Ga2Te5 (I4/m), (100) surface, 11.8 Å film
functional: DFT (LDA)
remark: doubtful: it includes the strain energy of another functional's geometry
specific surface energy: 0.31 J/m^2

TiGeSi (C2/c), (001) surface, 4.4 Å film
functional: RPBE
remark: doubtful: it includes the strain energy of another functional's geometry
specific surface energy: 1.35 J/m^2

rhombohedral CuInSe2 (R3m, rhombohedral), (11-20) facet, 4.1-Å-thick slab
functional: DFT-PBEsol
specific surface energy: 0.29 J/m^2

trigonal Cu2InScO4 (P-3m1, trigonal), (11-20) facet, 8.1-Å-thick slab
functional: r2SCAN+D3(BJ)
specific surface energy: 1.33 J/m^2